First-principles data

At the PBEsol level, the manganese impurity atom on the (110) facet of W (tungsten) (#229) (surface: vicinal (5 4 -1), unreconstructed, step direction: [1-11], terrace width: 11.6 Å, line density: 1 Mn per 8.2 Å of step, site: step foot, top layer, substituting W) shows a vertical position with respect to the bulk-terminated step edge (positive upward) of -2.28 Å, a lateral offset from the unrelaxed step edge toward the lower terrace of 1.28 Å and a shortest Mn-W interatomic distance of 2.61 Å.
According to PBEsol, the magnesium impurity atom on the (100) facet of Cu (copper) (#225) (unreconstructed vicinal (9 -1 1) surface, steps along [011], terrace width 11.4 Å, one Mg per 7.6 Å of step length, Mg substituting for a step-edge Cu atom) has a vertical position with respect to the bulk-terminated step edge (positive upward) of 0.28 Å, a lateral offset from the unrelaxed step edge toward the lower terrace of 0.05 Å and a shortest Mg-Cu interatomic distance of 2.61 Å.
At the PBEsol level, the F adatom on the (111) surface of Ir (iridium) (#225) (unreconstructed vicinal (332), close-packed B-type steps (triangular microfacet), terrace width 12.5 Å, one F per 8.1 Å of step length, F at a step site bound to 2 step-edge Ir) shows a vertical position with respect to the bulk-terminated step edge (positive upward) of 1.29 Å, a lateral offset from the unrelaxed step edge toward the lower terrace of 0.78 Å and a shortest F-Ir interatomic distance of 2.13 Å.
According to PBEsol, the O adatom on the (110) surface of RuAl (ruthenium aluminide) (#221) (bulk-terminated stepped (5 4 -1) surface with steps along [1-11] and 10.9 Å wide terraces, O adsorbed at the step at one atom per 10.3 Å of step, bonded to 1 Al and 1 Ru of the terrace plus 1 Ru of the step edge) has a vertical position with respect to the bulk-terminated step edge (positive upward) of 1.02 Å, a lateral offset from the unrelaxed step edge toward the lower terrace of -1.70 Å and a shortest O-Al interatomic distance of 1.80 Å.